Simulation summary

Crystal & Space group & System & Functional & Remark & Electron affinity [eV] \\
\hline
(010)-oriented KAuCdS2 surface & P2/c & 21.4 Å film & DFT-r2SCAN & - & 2.66 \\
Cd3O2Cl2 & P21/c & (001) surface, 11.9 Å film & DFT-r2SCAN & - & 4.58 \\
CaAuAs & P63mc & (11-20) surface, 8.8 Å film & TM & - & 3.55 \\
(110)-oriented Cs2LiFeCl6 surface & Fm-3m & 14.1 Å film & r²SCAN+rVV10 & not the ground state & 5.53 \\
(11-20)-oriented Na3LaCl6 surface & R-3 & 7.0 Å film & DFT-HSE06 & - & 1.70 \\
InSbSSe2 & P3m1 & atomically thin sheet, 1 layer & DFT (LDA) & doubtful & 4.54 \\
InGa4P5 & I-4m2 & (100) surface, 7.8 Å film & DFT-HSE06 & - & 3.86 \\
(11-20)-oriented KYO2 surface & P63/mmc & 6.9 Å film & N12-SX & - & 0.95 \\
In3Ga3SeTe5 & Cm & atomically thin sheet, 2 layers & DFT (LDA) & doubtful & 3.94 \\
MgZnO2 & - & film, in (001) orientation,, about 12 Å thick ({110} on the underlying cubic axes) & r²SCAN+D3(BJ) & - & 4.28 \\
(010)-oriented Mg5CdS6 surface & C2/m & 11.1 Å film & WC & - & 3.20 \\
Cd2HgSSe2 & Cmc21 & (110) surface, 12.8 Å film & HISS+SOC & - & 4.33 \\
Li2CdSiS4 & I-4 & (100) surface, 8.4 Å film & HISS & - & 2.53 \\
(100)-oriented CsRb2MgBr5 surface & Immm & 5.2 Å film & DFT-r2SCAN & - & 1.18 \\
(110)-oriented LaZrTe3 surface & C2/m & 7.8 Å film & HSE12s & - & 4.38 \\
(110)-oriented zincblende BP surface & F-43m & 9.6 Å film & DFT-r2SCAN & - & 5.03 \\